Computed values

Sn2CuO3 (space group P4/nmm), 2D sheet, 1-layer-thick film; MACE-MPA-0 (machine-learned potential) (remark: doubtful: it includes the strain energy of another functional's geometry); formation energy from the elements -1.12 eV per atom
Co2PtCu (space group Pmmm); PET-OMat-S (machine-learned potential); formation energy from the elements 0.03 eV per atom
ordered Sn0.5Ge0.5 (space group Imm2); PET-OMat-S (machine-learned potential); formation energy from the elements 0.05 eV per atom
Ta3MoS8, 2D sheet; DFT-PBEsol; formation energy from the elements -1.07 eV per atom
GeC7 (space group P-43m); DFT-PBE; formation energy from the elements 0.70 eV per atom
HfTi2N3 (space group P-3m1); DFT-PBE (remark: doubtful: it includes the strain energy of another functional's geometry); formation energy from the elements -1.94 eV per atom
MgCd2Zn2Te5 (space group R3m); DFT-r2SCAN; formation energy from the elements -0.64 eV per atom
ordered Ta0.5Nb0.5N (space group P-6m2); DFT-PBEsol; formation energy from the elements -1.37 eV per atom
Al6As2PSb3 (space group Cm); PW91 (remark: doubtful: it includes the strain energy of another functional's geometry); formation energy from the elements -0.35 eV per atom
Cs2Ag2I3Cl3 (space group Fmm2); MACE-MPA-0+D3(BJ) (machine-learned potential); formation energy from the elements -1.15 eV per atom
CrMoCN (space group P3m1); DFT-r2SCAN (remark: doubtful: it includes the strain energy of another functional's geometry); formation energy from the elements -0.22 eV per atom
Sn2Si6GeC7 (space group Imm2); DFT-PBE; formation energy from the elements 0.41 eV per atom
chromium trifluoride (space group R-3c); DFT (LDA) (remark: doubtful: it includes the strain energy of another functional's geometry); formation energy from the elements -2.73 eV per atom [experiment: formation enthalpy = -277 kcal/mol (298 K)]
indium monotelluride (space group R3m); DFT (LDA) (remark: doubtful: it includes the strain energy of another functional's geometry); formation energy from the elements -0.27 eV per atom [experiment: InTe (I4/mcm): formation enthalpy = -17.2 kcal/mol, or -0.373 eV/atom (298 K)]
Zr3Ga2 (space group P4/mbm); PET-OMat-S (machine-learned potential); formation energy from the elements -0.55 eV per atom
HfTi2SiO8 (space group Pm); DFT-PBEsol; formation energy from the elements -3.11 eV per atom
CdZn3S3Se (space group R3m); BLYP (remark: doubtful: it includes the strain energy of another functional's geometry); formation energy from the elements -0.79 eV per atom
TiZrPTe2 (space group C2/m), 2D sheet, 1-layer-thick film; PBE+D3(BJ); formation energy from the elements -0.94 eV per atom
LaTiGe2 (space group Cmcm); SevenNet-l3i5 (machine-learned potential); formation energy from the elements -0.71 eV per atom
CsHgSbS3 (space group Cmc21); LAK (remark: doubtful: it includes the strain energy of another functional's geometry); formation energy from the elements -0.50 eV per atom
Zn6S2Se3Te (space group Pm); DFT (LDA) (remark: doubtful: it includes the strain energy of another functional's geometry); formation energy from the elements -0.69 eV per atom
In2Ga2P2SbAs (space group Cm); DFT-PBEsol; formation energy from the elements -0.16 eV per atom
hexagonal Mg2Ni (space group P6222); DFT-r2SCAN (remark: doubtful: it includes the strain energy of another functional's geometry); formation energy from the elements -0.12 eV per atom [experiment: formation enthalpy = -12.4 kcal/mol (hexagonal, 298 K)]
In3NP2 (space group P3m1); r2SCAN+D4; formation energy from the elements -0.12 eV per atom